DFT results

When the (221) surface of Ti3Zn2O (P4_132, cubic) is calculated with DFT (r2SCAN), the adsorption energy of H by r2SCAN is -1.36 eV.

We ran DFT (r2SCAN) on the (311) surface of TiTaSi4 (F222, orthorhombic) (slab: large) and found that its adsorption energy of H by r2SCAN is -0.35 eV.

When the (10-10) surface of NiPt2InSb2 (P6_3/mmc, hexagonal) is calculated with DFT (r2SCAN), the adsorption energy of H by r2SCAN is -0.52 eV, the adsorption energy of S by r2SCAN is -0.38 eV and the adsorption energy of H less that of S by r2SCAN is -0.15 eV.

When the (0001) surface of Cu3In3SnBi2 (P3m1) (slab: large) is calculated with DFT (r2SCAN), the adsorption energy of H by r2SCAN is 0.56 eV.

When the (001) surface of MoSb2S (P-1, triclinic) (slab: large) is calculated with DFT (r2SCAN), the adsorption energy of H by r2SCAN is -0.08 eV, the adsorption energy of OH by r2SCAN is -0.15 eV and the adsorption energy of H less that of OH by r2SCAN is 0.07 eV.

When the (011) surface of V3W2O12 (Pbcn) is calculated with DFT (r2SCAN), the adsorption energy of H by r2SCAN is -0.12 eV, the adsorption energy of Cl by r2SCAN is -1.61 eV and the adsorption energy of H less that of Cl by r2SCAN is 1.48 eV.

We ran DFT (r2SCAN) on the (210) surface of NbNiSi (Pnma, orthorhombic) (slab: large) and found that its adsorption energy of H by r2SCAN is -0.86 eV.

When the (0001) surface of Ni2InSn2Sb (R-3m, rhombohedral) (slab: large) is calculated with DFT (r2SCAN), the adsorption energy of H by r2SCAN is -0.02 eV, the adsorption energy of CO by r2SCAN is -0.95 eV and the adsorption energy of H less that of CO by r2SCAN is 0.92 eV.

When the (100) surface of TiTa3C4 (Pm-3m, cubic) is calculated with DFT (r2SCAN), the adsorption energy of H by r2SCAN is 0.07 eV, the adsorption energy of Cl by r2SCAN is -1.49 eV and the adsorption energy of H less that of Cl by r2SCAN is 1.56 eV.

When Cu5Sn4 (C2) (slab: large) is calculated with DFT (r2SCAN), the adsorption energy of H by r2SCAN is 0.04 eV and the adsorption energy of H less that of CO by r2SCAN is 0.87 eV.

We ran DFT (r2SCAN) on the (20-1) surface of Cu2RuI5 (Cm, monoclinic) (slab: large) and found that its adsorption energy of H by r2SCAN is 0.23 eV, its adsorption energy of CO by r2SCAN is -0.68 eV and its adsorption energy of H less that of CO by r2SCAN is 0.91 eV.

When the (0001) surface of Co3Pd (R-3m, rhombohedral) (slab: large) is calculated with DFT (r2SCAN), the adsorption energy of H by r2SCAN is -0.10 eV, the adsorption energy of S by r2SCAN is -0.62 eV and the adsorption energy of H less that of S by r2SCAN is 0.52 eV.

When the (114) surface of FePd7 (I4/mmm, tetragonal) is calculated with DFT (r2SCAN), the adsorption energy of H by r2SCAN is -0.62 eV, the adsorption energy of O by r2SCAN is 0.63 eV and the adsorption energy of H less that of O by r2SCAN is -1.25 eV.

We ran DFT (r2SCAN) on the (10-11) surface of Pd3PtAl3Ge (R3, rhombohedral) and found that its adsorption energy of H by r2SCAN is -0.25 eV, its adsorption energy of S by r2SCAN is -1.19 eV and its adsorption energy of H less that of S by r2SCAN is 0.94 eV.

We ran DFT (r2SCAN) on the (110) surface of Zr5Te4 (I4/m, tetragonal) and found that its adsorption energy of H by r2SCAN is -0.74 eV, its adsorption energy of N by r2SCAN is -0.63 eV and its adsorption energy of H less that of N by r2SCAN is -0.11 eV.

When the (010) surface of FePd3Cd (Cmmm, orthorhombic) (slab: large) is calculated with DFT (r2SCAN), the adsorption energy of H by r2SCAN is -0.09 eV, the adsorption energy of O by r2SCAN is 1.59 eV and the adsorption energy of H less that of O by r2SCAN is -1.68 eV.

When Sc2Hf2ZrN5 (I4/mmm, tetragonal) (slab: large) is calculated with DFT (r2SCAN), the adsorption energy of H by r2SCAN is -0.39 eV.

When the (100) surface of Ta2CN (I4_1/amd, tetragonal) (slab: large) is calculated with DFT (r2SCAN), the adsorption energy of H by r2SCAN is -0.49 eV.

When the (001) surface of WNi6Sn (Pmmn) is calculated with DFT (r2SCAN), the adsorption energy of H by r2SCAN is -0.64 eV, the adsorption energy of Cl by r2SCAN is -0.87 eV and the adsorption energy of H less that of Cl by r2SCAN is 0.23 eV.

When the (10-10) surface of NiAs-type PtPb is calculated with DFT (r2SCAN), the adsorption energy of H by r2SCAN is -0.38 eV, the adsorption energy of CO by r2SCAN is -1.17 eV and the adsorption energy of H less that of CO by r2SCAN is 0.79 eV.

When Pd3Pb3Bi4 (I4/m, tetragonal) (slab: large) is calculated with DFT (r2SCAN) (remark: +0.23 eV on another face), the adsorption energy of H by r2SCAN is -0.09 eV.

When the (001) surface of Ni2RuAl2Te (P4/nmm, tetragonal) (slab: large) is calculated with DFT (r2SCAN), the adsorption energy of H by r2SCAN is 0.10 eV, the adsorption energy of OOH by r2SCAN is 4.76 eV and the adsorption energy of H less that of OOH by r2SCAN is -4.66 eV.

When the (110) surface of Ta3Au (P4/nmm, tetragonal) (slab: large) is calculated with DFT (r2SCAN), the adsorption energy of H by r2SCAN is -1.18 eV.

When the (121) surface of orthorhombic YNiO3 perovskite is calculated with DFT (r2SCAN), the adsorption energy of H by r2SCAN is -1.61 eV, the adsorption energy of CH3 by r2SCAN is -0.31 eV and the adsorption energy of H less that of CH3 by r2SCAN is -1.30 eV.

We ran DFT (r2SCAN) on the (0001) surface of Cu4Ir8Te15 (P3m1, trigonal) (slab: large) and found that its adsorption energy of H by r2SCAN is -0.30 eV, its adsorption energy of S by r2SCAN is -1.15 eV and its adsorption energy of H less that of S by r2SCAN is 0.85 eV.

When the (001) surface of Ti2MnCu2Hg2 (I4/mmm) (slab: large) is calculated with DFT (r2SCAN), the adsorption energy of H by r2SCAN is 0.43 eV.

We ran DFT (r2SCAN) on the (010) surface of PdSbS (Pca2_1, orthorhombic) (slab: large) and found that its adsorption energy of H by r2SCAN is 0.34 eV, its adsorption energy of OOH by r2SCAN is 4.24 eV and its adsorption energy of H less that of OOH by r2SCAN is -3.90 eV.

We ran DFT (r2SCAN) on the (21-30) surface of ZrCl3 (P6_3/mcm, hexagonal) (slab: large) and found that its adsorption energy of H by r2SCAN is 0.37 eV, its adsorption energy of CO by r2SCAN is -0.04 eV and its adsorption energy of H less that of CO by r2SCAN is 0.41 eV.

When the (102) surface of RhPt2Cu (P4/mmm) is calculated with DFT (r2SCAN), the adsorption energy of H by r2SCAN is -0.56 eV, the adsorption energy of OOH by r2SCAN is 3.51 eV and the adsorption energy of H less that of OOH by r2SCAN is -4.06 eV.

When the (0001) surface of WRu3 (P-6m2, hexagonal) is calculated with DFT (r2SCAN), the adsorption energy of H by r2SCAN is -0.63 eV, the adsorption energy of OH by r2SCAN is -0.46 eV and the adsorption energy of H less that of OH by r2SCAN is -0.17 eV.

We ran DFT (r2SCAN) on the (102) surface of MgMnGa2 (P4/mmm) (slab: large) and found that its adsorption energy of H by r2SCAN is -0.25 eV, its adsorption energy of N by r2SCAN is -0.12 eV and its adsorption energy of H less that of N by r2SCAN is -0.12 eV.

When the (100) surface of Co3ZnN (Pm-3m) is calculated with DFT (r2SCAN), the adsorption energy of H by r2SCAN is -0.54 eV.